First-principles data

We ran DFT (r2SCAN) on the (11-20) surface of TaMoN (R3m) (7.4 Å film) and found that its specific surface energy is 2.8 J m-2.
We ran HISS on a (100)-oriented surface of Au4GaSnSb2 (I4/mmm) (14.0 Å film) and found that its calculated band gap Eg is 0.0 eV.
We ran r2SCAN+SOC on Pt7Ag5 (C2/m) and found that its average DOS within approximately ±0.4 eV of the Fermi level is 0.598 states/eV per atom.
We ran HISS on the (11-20) surface of V2CSn MAX phase (P63/mmc) (7.7 Å film) and found that its average DOS within approximately ±0.2 eV of the Fermi level is 0.363 states/eV per atom.